We ran DD-PBE0 on cubic Ba2BiPO6 in Fm-3m, #225 and found that its calculated smallest valence-to-conduction band gap at the same k-point is 4.728 eV.